Computed values

- the reaction Ru(EtCp)* + O* → Ru* + cyclo[C(CH2CH3)(O)CHCHCHCH]* on Ru(0001): rev-vdW-DF2 (remark: this method missed its lab check; only an estimate, as no saddle converged) activation energy Ea (reference: reactants adsorbed separately) 2.27 eV
- low quartz (silica), S_O-V_Si pair, charge -2, atom: S with 1 O at 1.71 Å and 1 Si at 2.13 Å, part of the defect: r2SCAN ΔSCF (remark: such values missed their lab check, which had only other elements) S 2p core-level binding energy shift relative to substitutional S on the O site in charge state 0 -0.93 eV, initial-state term of ΔEB(S 2p) (reference: S on the O site, defect charge 0) -0.87 eV, final-state relaxation contribution to the S 2p BE shift (reference: S on the O sublattice at charge 0) -0.06 eV
- N on O's site in amorphous InGaZnO4 of low density (4.75 g/cm³), at an O site originally bonded to Ga at 1.82 Å, In at 2.07 Å, In at 2.17 Å: HSE06 (relaxed in HSE06) (remark: a learned potential made the glass; not checked against measurements, and a related check on crystals missed; the RPA puts such levels lower in energy; one site in one model) (+/−) defect level below the bottom of the conduction band 1.07 eV
- 4H-SiC(0001), with one OH on each top Si atom, reaction O-H* + MoO2Cl2 → O-MoO2Cl* + HCl (first ligand exchange), 0.98 nm² cell: RPBE//r2SCAN+rVV10 (remark: not checked against measurements; on the hexagonally stacked one of this polytype's two terraces) E_ads of the unreacted molecule (negative = bound) 0.28 eV, E(separated products) − E(separated reactants) 0.72 eV, reaction energy at the most stable site found, from separated reactants to separated products 0.57 eV, energy of the adsorbed products relative to the separated reactants, before desorption 0.74 eV, energy required to desorb the gaseous product -0.02 eV